Task: estimate the DFT (PBEsol) result for tetragonal Mg3BN3 (space group P4/mmm) (-2% (001) biaxial strain).
Answer: energy relative to the unstrained cell 8.068 meV/atom and mean in-plane stress, positive in tension -6.226 GPa

Q: What does DFT (r2SCAN) give for rhombohedral ordered In0.5Al0.5N (space group R3m) (+1.6% (10-10) biaxial strain)?
A: The energy relative to the unstrained cell is 6.581 meV/atom and the mean in-plane stress, positive in tension is 5.139 GPa.